MgIn₂GeN₄ (I-4); HSE; hole Fermi surface complexity factor (HSE06) 3.3; smallest eigenvalue of the HSE06 hole effective mass tensor 1.15 m0; HSE06-calculated hole mass m_h along the highest-mass direction 1.38 m0; smallest HSE06 direct gap between the top two valence bands near the band edge 0.01 eV; assured valence-band Fermi surface complexity factor N_v*K* from HSE06 3.3; assured valence-band density of states effective mass at the HSE06 level 2.88 m0
mercury vanadium oxide Hg₃V₂O₆ (P-1); HSE; hole Fermi surface complexity factor (HSE06) 2.6; smallest eigenvalue of the HSE06 hole effective mass tensor 0.23 m0; HSE06-calculated hole mass m_h along the highest-mass direction 0.99 m0; smallest HSE06 direct gap between the top two valence bands near the band edge 2.10 eV; assured valence-band Fermi surface complexity factor N_v*K* from HSE06 2.6; assured valence-band density of states effective mass at the HSE06 level 0.85 m0
mercury beryllium telluride Hg₃Be₄Te₇ (C2), carriers: both; HSE; hole Fermi surface complexity factor (HSE06) 1.0; assured valence-band Fermi surface complexity factor N_v*K* from HSE06 1.0; smallest HSE06 direct gap between the top two valence bands near the band edge 0.05 eV
ordered Ge₀.₇₅Si₀.₂₅S₂ (Cc); HSE; hole Fermi surface complexity factor (HSE06) 1.9; smallest eigenvalue of the HSE06 hole effective mass tensor 0.81 m0; HSE06-calculated hole mass m_h along the highest-mass direction 14.61 m0; smallest HSE06 direct gap between the top two valence bands near the band edge 0.00 eV; assured valence-band Fermi surface complexity factor N_v*K* from HSE06 1.9; assured valence-band density of states effective mass at the HSE06 level 1.82 m0
LiInGaAsS₂ (Imm2); HSE; hole Fermi surface complexity factor (HSE06) 7.4; smallest eigenvalue of the HSE06 hole effective mass tensor 0.19 m0; HSE06-calculated hole mass m_h along the highest-mass direction 28.57 m0; smallest HSE06 direct gap between the top two valence bands near the band edge 0.31 eV; assured valence-band Fermi surface complexity factor N_v*K* from HSE06 4.3; assured valence-band density of states effective mass at the HSE06 level 1.29 m0
CuAu-I ordered In₀.₅Ga₀.₅As (P-4m2); HSE; hole Fermi surface complexity factor (HSE06) 0.8; smallest eigenvalue of the HSE06 hole effective mass tensor 0.27 m0; HSE06-calculated hole mass m_h along the highest-mass direction 0.50 m0; smallest HSE06 direct gap between the top two valence bands near the band edge 0.10 eV; assured valence-band Fermi surface complexity factor N_v*K* from HSE06 0.8; assured valence-band density of states effective mass at the HSE06 level 0.27 m0
ordered W₀.₅Mo₀.₅S₂ (P-6m2); HSE; hole Fermi surface complexity factor (HSE06) 1.0; smallest eigenvalue of the HSE06 hole effective mass tensor 0.61 m0; HSE06-calculated hole mass m_h along the highest-mass direction 0.84 m0; smallest HSE06 direct gap between the top two valence bands near the band edge 0.67 eV; assured valence-band Fermi surface complexity factor N_v*K* from HSE06 1.0; assured valence-band density of states effective mass at the HSE06 level 0.67 m0
cesium potassium arsenide CsK₂As (Fm-3m); HSE; hole Fermi surface complexity factor (HSE06) 11.6; smallest eigenvalue of the HSE06 hole effective mass tensor 1.08 m0; HSE06-calculated hole mass m_h along the highest-mass direction 1.08 m0; smallest HSE06 direct gap between the top two valence bands near the band edge 0.00 eV; assured valence-band density of states effective mass at the HSE06 level 5.57 m0
SiOS (C222₁); HSE; hole Fermi surface complexity factor (HSE06) 1.2; smallest eigenvalue of the HSE06 hole effective mass tensor 1.23 m0; HSE06-calculated hole mass m_h along the highest-mass direction 8.26 m0; smallest HSE06 direct gap between the top two valence bands near the band edge 0.20 eV; assured valence-band Fermi surface complexity factor N_v*K* from HSE06 1.2; assured valence-band density of states effective mass at the HSE06 level 2.54 m0
zinc gallium tin nitride ZnGa₂SnN₄ (P-42m); HSE; hole Fermi surface complexity factor (HSE06) 3.0; smallest eigenvalue of the HSE06 hole effective mass tensor 0.73 m0; HSE06-calculated hole mass m_h along the highest-mass direction 0.98 m0; smallest HSE06 direct gap between the top two valence bands near the band edge 0.01 eV; assured valence-band Fermi surface complexity factor N_v*K* from HSE06 3.0; assured valence-band density of states effective mass at the HSE06 level 1.65 m0
barium strontium tin oxide Ba₄SrSn₅O₁₅ (P4/mmm); HSE; hole Fermi surface complexity factor (HSE06) 1.3; smallest eigenvalue of the HSE06 hole effective mass tensor 1.84 m0; HSE06-calculated hole mass m_h along the highest-mass direction 8.00 m0; smallest HSE06 direct gap between the top two valence bands near the band edge 0.01 eV; assured valence-band Fermi surface complexity factor N_v*K* from HSE06 1.2; assured valence-band density of states effective mass at the HSE06 level 2.53 m0